the Zr8Si(001) surface (I4/mmm) (slab thickness = 4.2 Å) was studied in DFT (r2SCAN), where its electron work function equals 3.75 eV.

Within BLYP, the (100) surface of Zr3CP (Cmcm) (3.4 Å film) is found to have an electron work function of 2.01 eV.